Computed values

strontium bismuth niobium oxide (SrBi$_{2}$Nb$_{2}$O$_{9}$) (Cmc2$_{1}$, #36); r2SCAN+rVV10; work of adhesion to Ag(001) by r2SCAN+rVV10 0.61 J/m²
C2/m Ni3Sn4(100) on P4/nmm WO3(001); r2SCAN+rVV10; shortest distance across 1.95 Å; interface dipole -1.98 eV
LSO (10$\bar{1}$) [C2/c] covered by lanthanum (0001) [P6$_{3}$/mmc]; r2SCAN+rVV10 (remark: this method failed a lab check: work of separation); work of separation 1.22 J/m²
LiZn (100) [Fd$\bar{3}$m] covered by lutetium monosulfide (100) [Fm$\bar{3}$m]; r2SCAN+rVV10; work of separation 1.07 J/m²; shortest distance across 2.45 Å; contact potential -1.03 eV